DFT results

Crystal & Space group & Theory & Result \\
\hline
PF5 & I4/m & r2SCAN+rVV10 & average P Bader charge 3.98 e; average F Bader charge -0.80 e \\
La$_4$P$_3$ & R-3m, no. 166 & r2SCAN+rVV10 & mean imaginary dielectric constant ε₂ due to interband transitions at wavelengths of 800 to 2500 nm 17 \\